First-principles data

Calculations on ordered Ta$_3$In$_{0.5}$Ga$_{0.5}$ (Pm$\bar{3}$) with r²SCAN yield a calculated energy gap of 0.00 eV.